First-principles data

Formula; Symmetry; Functional; Result
Cu2Be4SiO8; No. 132; r²SCAN+U; "density 4.11 g/cm³; energy above competing phases 79 meV/atom"
(11-22)-oriented Mo2GeAs surface; No. 187; r²SCAN; surface energy 1.8 J/m2